Calculated properties

a (0001)-oriented trigonal Rh3Si2 surface [P-3m1] (thickness t = 5.0 Å) was studied in WC, where its electronic DOS in a window of about ±0.2 eV centered on the Fermi energy equals 0.570 states/eV per atom.
Within vdW-DF-C09, Rh [Fm-3m] is found to have an electronic DOS in a window of about ±0.2 eV centered on the Fermi energy of 1.315 states/eV per atom and a mean magnitude of the group velocity on the Fermi surface of 6.110 10⁵ m/s.